DFT results

## ZrHf₂Lu in P6̄m2, (112̄0) face, 6.4-Å-thick slab
DFT (PBEsol) results
work function: 3.19 eV